compound	symmetry	case	functional	remark	result
GeS₂ in the amorphous state	-	one CO2 molecule, at the transition state in the bottleneck of one simulation cell, centered 1.87 Å from the nearest atom of the unperturbed glass, shortest contact O···S 2.87 Å	r2SCAN+rVV10	a learned potential made the glass	harmonic wavenumber of the guest with the glass held still (highest mode) 2370 cm-1; harmonic wavenumber of the guest with the glass held still (2nd highest mode) 1330 cm-1; harmonic wavenumber of the guest with the glass held still (3rd highest mode) 580 cm-1; harmonic wavenumber of the guest with the glass held still (4th highest mode) 550 cm-1; harmonic wavenumber of the guest with the glass held still (5th highest mode) 190 cm-1; harmonic wavenumber of the guest with the glass held still (6th highest mode) 170 cm-1
single Al adatom on Al(111) with a 3:1 Al:Co mixed surface layer	-	-	PBEsol	not checked against measurements; a lower route may have been missed; the adatom is partly embedded, or the surface buckles under it; the clean slab's structure differs between functionals; the added element's arrangement is assumed	barrier for exchange with a surface atom 1.218 eV
(101̄0) surface of wurtzite ZnO, originally clean, then F-substituted (O replaced by 2 F, 0.7 per nm²)	-	recoil ejection of ZnF from the surface, collective outward-normal kick to ZnF including bridging ligands, 2 Zn-O, 1 Zn-F and 1 F-Zn surface bonds, Zn 1.36 Å below the highest atom, 1.34 nm² cell, 0 K	r2SCAN	on a coarse k-mesh that may miss the band edges	calculated band gap of the slab (before the kick) 1.26 eV
dissociation of adsorbed TaBr₅ into adsorbed TaBr₄ and Br on the Cl-covered, Si-terminated TaSi₂(101̄2) surface (7.9 Cl nm⁻²)	-	slab area 1.53 × 10⁻¹⁴ cm² per cell	r2SCAN+rVV10//rev-vdW-DF2	the same calculation in rev-vdW-DF2 missed its lab check on clean surfaces' barriers; the surface itself rearranges; counts from the reactant's rearranged layer; the top may be too high, as its layer is in a higher form than the reactant's; may include a further rebuilding of the surface; the clean surface was searched harder than the layer; it binds differently on the clean surface	energy of the transition state less that on the clean surface, both relative to the gas 2.76 eV
supported Sb2 cluster on low-cristobalite SiO₂(101) covered with OSiMe3 at 2.4 groups/nm² and OH at 2.4 groups/nm²	-	lowest total energy among the structures sampled, no cluster-surface reaction	HSE06+D3(BJ)//r2SCAN+rVV10	the same calculation in r2SCAN+rVV10 missed its lab check; an atom lies within the surface; may include a change of the surface itself; includes the cost of raising sunken adatoms to the surface	binding energy per atom against isolated adatoms (positive if bound) 1.29 eV; energy to detach one atom as an isolated adatom 2.57 eV
amorphous indium gallium zinc oxide with an atomic ratio of In:Ga:Zn = 4:1:1	-	O atom (neighbours In at 2.17 Å (which has 6 O), In at 2.19 Å (6 O), In at 2.35 Å (6 O), In at 2.40 Å (5 O); 3.86 Å from the defect) at an O vacancy (charge 0; the missing O was bonded to 4 In; nearest metals In at 1.8 Å, In at 2.0 Å, In at 2.4 Å, In at 2.7 Å and In at 3.6 Å)	r2SCAN with a full core hole	such values missed their lab check; a learned potential made the glass; it may ionize in a larger cell	shift of the onset of the O K-edge absorption (relative to the same atom without the defect) 0.06 eV; shift of the centroid of the O K-edge absorption (relative to the same atom without the defect) -0.27 eV
Al2O3 on Si(001)	-	O atom (bonded to 2 Al at 1.70 to 1.71 Å with an angle of 137°; 6.1 Å from the defect's centre; 3.6 Å into the amorphous Al2O3 from the other interface) at an O vacancy (charge 0; 6.7 Å into the amorphous Al2O3 from the interface) in a stack	r2SCAN ΔSCF on HSE06 geometries	atoms' shifts narrowly missed their lab check; one small model of the interface; includes a wider rearrangement of the stack	core-level O 1s binding-energy shift (relative to the mean line inside the amorphous Al2O3 without the defect) -1.71 eV
bond-breaking step HCOOH* → CHOH* + oxygen adatom on molybdenum (110) with a preadsorbed CH₂CHCH₂ density of 2.7 nm⁻²	-	slab area 1.12 × 10⁻¹⁴ cm² per cell	optB88-vdW//rev-vdW-DF2	the same calculation in rev-vdW-DF2 missed its lab check on clean surfaces' barriers	activation barrier from the adsorbed reactant 0.42 eV; energy of the transition state less that on the clean surface, both relative to the gas 0.19 eV
indium at the Σ7 (0001) twist grain boundary in hexagonal close-packed ruthenium	-	1 solute atom per 1.33 nm²	PBEsol	only its sign in r2SCAN was checked against measurements	Rice-Wang change in the work of separation per solute atom (negative if embrittling) (solute at its most stable site on either fracture surface) -1.76 eV
amorphous indium gallium zinc oxide with an atomic ratio of In:Ga:Zn = 2:1:3	-	H atom (neighbours Ga at 1.59 Å (which has 3 O); nearest O at 2.56 and 2.75 Å) at an O vacancy holding one H (charge -1; as H on metal; the missing O was bonded to 2 In and 1 Ga; nearest metals Ga at 2.0 Å, In at 2.4 Å, In at 2.4 Å, Zn at 3.1 Å and Ga at 3.1 Å)	r2SCAN	such values missed their lab check, which had only other elements; a learned potential made the glass; it may ionize in a larger cell; metals trap two of the electrons, and in HSE06 such forms are almost never as stable as charge +1; includes a lasting rearrangement of the glass	quadrupole coupling C_Q of ²H 0.072 MHz; field-gradient asymmetry η 0.10
disilicon dinitride oxide	Cmc2₁, No. 36	N antisite on the O site neighboring F at the O position, charge +1, spin 1/2, about Cs symmetry, nucleus: N with 2 Si at 1.70 Å, part of the defect and with the most spin	HSE06	-	principal ¹⁴N hyperfine value (smallest in size) -11.3 MHz; principal ¹⁴N hyperfine value (middle in size) -12.6 MHz; principal ¹⁴N hyperfine value (largest in size) 103 MHz; core-polarization part of the isotropic ¹⁴N hyperfine coupling -37.8 MHz
the reaction cyclo[CCHCHCHCHCH]* → cyclo[CCCHCHCHCH]* + H* on Ru/Si-terminated CsCl-type RuSi(110) precovered with 12.3 Si per nm²	-	0.97 nm² cell	optB88-vdW//rev-vdW-DF2	the same calculation in rev-vdW-DF2 missed its lab check on clean surfaces' barriers; the surface itself rearranges; the barrier may be too high, as the path starts above the reactants' lowest state	activation barrier from the adsorbed reactant 1.06 eV
hydrogen-terminated Ge(001)-2×1 surface	-	reaction SiH4(g) + H* → SiH3* + H2(g) (exchange with a surface group; the molecule's Si atom gives one of its own H atoms to the leaving group, and takes the surface's) at a surface Sn atom next to Ge, slab model with a 2.56 nm² lateral cell	r2SCAN+rVV10	-	zero-point correction to the activation barrier (from the adsorbed state) -0.13 eV; zero-point correction to the transition-state energy (relative to the separated reactants) -0.09 eV; zero-point correction to the adsorption energy before reaction 0.04 eV; zero-point correction to the reaction energy (from the separated reactants to the separated products) -0.08 eV
F⁻-induced Si–O bond scission in the SiO₂ model cluster SiF₃-OSiH₃ in water	-	1 extra explicit H2O, etchant concentration 1 mol/L, stepwise via adduct	ωB97M-V/SMD//B3LYP-D4	this method missed its lab check; no saddle was found, so a constrained structure stands in for it; with so few waters the separated reactants lie too high, so the etchant seems too reactive	electronic energy of the first transition state relative to the separated reactants (Si-O forms and H transfer) -16.1 kJ/mol
InGaZnO₄ in the amorphous state	-	Ga atom (bonded to 4 O; 2.90 Å from the defect) at an O vacancy with one H 2.7 Å away (charge -1; as H on metal; the missing O was bonded to 1 In and 2 Zn; the metals nearest to the vacant site are Zn at 1.2 Å, Zn at 1.8 Å, In at 2.3 Å, Ga at 2.9 Å and Ga at 2.9 Å)	LAK on r2SCAN geometries	such values missed their lab check; a learned potential made the glass; metals trap two of the electrons, and in HSE06 such forms are almost never as stable as charge +1	quadrupole coupling C_Q of ⁷¹Ga 13.8 MHz
non-crystalline In-Zn oxide of metal composition In:Zn = 1:5	-	Zn atom (bonded to 4 O; 3.38 Å from the defect) at interstitial H (charge +1; as a hydroxyl; nearest metals Zn at 2.3 Å, Zn at 2.4 Å, Zn at 2.5 Å, Zn at 2.5 Å and Zn at 2.8 Å)	r2SCAN	such values missed their lab check; a learned potential made the glass	quadrupole coupling C_Q of ⁶⁷Zn 13.9 MHz; field-gradient asymmetry η 0.86
one rhodium atom incorporated on the titanium sublattice of Ti₅Si₃ at 3.8 Å below the Si/Ti-terminated (0001) face	-	-	BEEF-vdW on rescaled rev-vdW-DF2 geometries	the same calculation in rev-vdW-DF2 missed its lab check on pure metals	substitution energy (Rh taken from solid Rh, Ti returned to solid Ti) -0.20 eV
rutile germania	-	Ga at the Ge position neighboring Al at the Ge position, charge 0, spin 1, about Cs symmetry, nucleus: O with 2 Ge at 1.97 to 2.01 Å and 1 Ga at 2.06 Å, 3.0 Å from the atom with the most spin	HSE06	-	net p spin on the atom (in its PAW sphere) 0.673 electrons
amorphous In-Ga-Zn oxide (In:Ga:Zn = 3:1:1)	-	O atom (bonded to 2 In, 1 Ga and 1 Zn; 3.60 Å from the defect) at an O vacancy (charge +2; the missing O was bonded to 1 In and 2 Ga; nearest metals Ga at 2.1 Å, Ga at 2.2 Å, In at 2.8 Å, In at 3.4 Å and In at 3.5 Å)	HSE06 on r2SCAN geometries	such values missed their lab check; a learned potential made the glass	quadrupole coupling C_Q of ¹⁷O 3.93 MHz
baddeleyite (zirconium dioxide)	-	vanadium at the Zr position, charge -1, spin 1, about C1 symmetry, nucleus: O with 2 Zr at 2.03 to 2.05 Å and 1 V at 2.05 Å, 2.05 Å from the atom with the most spin	r2SCAN on HSE06 geometries	in a test radical the isotropic part was over 25% off the all-electron value	isotropic ¹⁷O hyperfine coupling a -0.43 MHz; axial ¹⁷O hyperfine coupling b (A∥ = a + 2b) 0.95 MHz
HfZrO4	Pc	Si on Hf's site, net spin 1 μB at charge +1 and 0 μB at charge 0	DD-r2SCAN	it has rearranged away from the named sites; the host also self-traps holes; such values missed their lab check	vertical photoionization energy (hole release from charge +1) 3.05 eV
Sc-substituted polar orthorhombic ZrO₂ with Sc on 12.5% of cation sites and 3.12% of the O sites vacant to compensate it	-	(001) thin film under -2% epitaxial strain, equal biaxial, one Zr₂₈Sc₄O₆₂ SQS supercell, single-domain, Cartesian 1 along the longest lattice vector of the polar cell, 3 along +P with fluorite as the zero of polarization	r2SCAN+rVV10	not checked against measurements; the polar phase is strongly distorted	elastic constant C44 62 GPa; elastic constant C55 55 GPa; elastic constant C66 98 GPa
transition state for diffusion of F into the N-terminated ε-TaN(10-11) surface	-	F coverage 4.8 nm⁻² (4 per cell), least strongly bound atom between its lowest-energy surface and subsurface (depth ≤ 2.15 Å) sites, others stay on the surface	rev-vdW-DF2	the saddle leads to a state with a displaced host atom	largest displacement of a host atom (in the cell, from all its F atoms together) 2.81 Å; strain energy of the host lattice (in the cell, from all its F atoms together) 4.57 eV
niobium disilicide	P6₂22, No. 180	Cr interstitial defect	RPBE on r2SCAN geometries	not checked against measurements	solution energy (against bulk Cr) 2.67 eV
Ni(EtCp)2/SiH₃N(CH₃)₂ thermal ALD of NiSi₂ on Si-terminated NiSi₂(111)	-	doses: 10 Pa for 2 s then 100 Pa for 10 s, with 5 s purges	a mean-field microkinetic model on optB88-vdW//rev-vdW-DF2 (worse than guessing on published processes)	this model missed its lab check; growth from the precursor alone may be false; the model has no sink for the precursor's carbon, so any that stays limits growth; saturation is unsure, as dense layers rebuild the surface; self-limited growth, off the film's composition	net Ni growth per cycle (100 °C) 0.59 atoms/nm²; net Si growth per cycle (100 °C) 0.61 atoms/nm²
non-crystalline Ga-Zn oxide of metal composition Ga:Zn = 1:1	-	O atom (bonded to 2 Ga and 1 Zn; 3.08 Å from the defect) at an O vacancy holding one H (charge -1; as H on metal; the missing O was bonded to 1 Ga and 2 Zn; nearest metals Ga at 1.7 Å, Zn at 2.0 Å, Zn at 2.3 Å, Zn at 2.8 Å and Ga at 3.6 Å)	LAK on r2SCAN geometries	such values missed their lab check; a learned potential made the glass; it may ionize in a larger cell; metals trap two of the electrons	quadrupole coupling C_Q of ¹⁷O 4.54 MHz
a shorted capacitor of polar (Pca21) Hf0.5Zr0.5O2 (111) between Pt(111) electrodes	-	6 cation planes thick, ordered alloy, fcc Pt strained to fit the film, abrupt single-domain model, polarization counted from cubic fluorite, with 1 O removed for each outermost cation at its top interface, polarized away from the top interface	r2SCAN+rVV10	not checked against measurements; an electrode reconstructed in the reference capacitor; includes any change in the interface's reconstruction	energy change from the stoichiometric interface (relative to O2 at 0 K, uncorrected) 3.21 eV per O removed
hydrogen interstitial defect in amorphous In-Ga-Zn oxide of metal composition In:Ga:Zn = 1:3:6	-	N = 154 atoms, sample 3	HSE06 + transition-state theory with r2SCAN prefactors	a learned potential made the glass; the activation energy is too high, to judge by measurements	log10 of the defect's diffusivity in cm²/s (at 300 °C, Fermi level at the conduction band minimum, with trapping at charge -1) -11.8
homogeneous gas reaction in which PtF₆ and Ga(CH₃)₃ swap ligands to yield Pt(CH₃)F₅ and Ga(CH₃)₂F	-	-	PW6B95-D3(BJ)//ωB97X-D3(BJ)	not checked against measurements; the saddle lies below the separated products; a far lower saddle may exist; strong spin-orbit coupling is left out	activation enthalpy at 298 K (from separated reactants, triplet path) -260.0 kJ/mol
amorphous In-Ga-Zn oxide (In:Ga:Zn = 1:1:2)	-	O atom (bonded to 1 In, 1 Ga and 1 Zn at 1.82 to 2.12 Å), defect-free, quenched sample 8	HSE06 on r2SCAN geometries	such values missed their lab check; a learned potential made the glass	quadrupole coupling C_Q of ¹⁷O 5.62 MHz
Hacac adsorbed on Rh(100)	-	Hacac: acetylacetone (enol)	rev-vdW-DF2	this method missed its lab check	adsorption energy (negative if bound) -2.13 eV; formation energy (against CH4(g), H2O(g) and H2(g)) 3.17 eV
CH₃CHI on Ir(111) with 2.9 preadsorbed PF₃ per nm²	-	slab area 1.03 × 10⁻¹⁴ cm² per cell	rev-vdW-DF2	an adsorbed state may be short-lived	net Bader charge on the adsorbate 0.16 e; work function change on adsorption -0.29 eV; highest harmonic wavenumber of the adsorbate 3004 cm-1